| formula | system | method | remark | result |
|---|---|---|---|---|
| amorphous indium gallium zinc oxide with an atomic ratio of In:Ga:Zn = 1:1:2 | O atom (bonded to 1 In, 1 Ga and 2 Zn at 1.87 to 2.18 Å), pristine, quenched model 1 | r²SCAN with semicore states | such values missed their lab check; a learned potential made the glass | electric quadrupole coupling constant C_Q of the O-17 nucleus -2.86 MHz |
| gaseous ReCl3 | - | PBE0-D3(BJ) | a ground state's spin is unsure | molecular dipole moment 0.93 D; HOMO energy, E<sub>HOMO</sub> -6.88 eV; computed E<sub>LUMO</sub> − E<sub>HOMO</sub> 3.17 eV; ZPE 8.7 kJ/mol; S⦵(298 K) 361 J/(mol K); harmonic frequency of the strongest IR band 407 cm-1 |
| single Pd atom on unsupported pristine single-layer graphene at 4% equibiaxial tensile strain | - | rev-vdW-DF2 on r²SCAN+rVV10 geometries | the same calculation in r2SCAN+rVV10 missed its lab check | −ΔE<sub>ads</sub> at the most stable site, relative to the free atom 1.55 eV; E<sub>TS</sub> − E<sub>free</sub> atom for penetration through the sheet 7.59 eV |
| Σ89 (994)[1-10] symmetric tilt grain boundary in bcc W | - | r2SCAN | - | minimum W-W distance 2.46 Å |
| wurtzite-type Al<sub>0.67</sub>Sc<sub>0.33</sub>N with boron substituted on 16.7% of the cation sites | stress-free, Al<sub>24</sub>Sc<sub>16</sub>B<sub>8</sub>N<sub>48</sub> SQS supercell, one configuration | PBEsol | - | c-axis longitudinal acoustic velocity with piezoelectric stiffening 8.22 km s⁻¹ |
| non-crystalline HfOF<sub>2</sub> | reaction Hf* + 4 F* + 2 SiBr4(g) → Hf vacancy + HfF2Br2(g) + 2 SiFBr3(g) at a top Hf atom (originally bonded to 6 F), 1.39 nm^2 surface supercell | ωB97M-V//r²SCAN+rVV10 | r2SCAN+rVV10 missed its lab check on which materials etch; one site of one small amorphous model | overall reaction energy per removed atom 2.36 eV |
| gas-phase ion-pair formation e⁻ + Ir(acac)(CO) → Ir(acac)⁻ + CO⁺ + e⁻ | acac: acetylacetonato | ωB97M-V//ωB97X-D3(BJ) | not checked against measurements; a ground state's spin is unsure | thermochemical threshold at 0 K 16.39 eV |
| the intermediate in the aqueous oxidation of the Si-C bond of SiF3-CH3 (a cluster model of a low-k organosilicate) by H2O2 with F⁻ | 3 further explicit waters, etchant at 1 mol/L, its parts already together, multistep oxidation; at this point: adduct | ωB97M-V/SMD//B3LYP-D4 | - | Wiberg bond order between the central Si and the leaving C 0.78; intrinsic atomic orbital partial charge on the central silicon atom 1.90 e; leaving C atom charge (IAO) -0.94 e; Wiberg bond index (WBI) for the new Si-O bond 0.66 |